Simulation summary

(10-10) Y3PS2 surface (space group P-3m1, #164), 13.5-Å-thick slab by DFT (PBEsol) → work function 3.38 eV